Formula  Method  Remark  Relative energy (bulk P63mc wurtzite taken as zero) [meV per cation]
bulk layered hexagonal (P63/mmc) ZnO  r2SCAN on r2SCAN+rVV10 geometries  not checked against measurements  118.4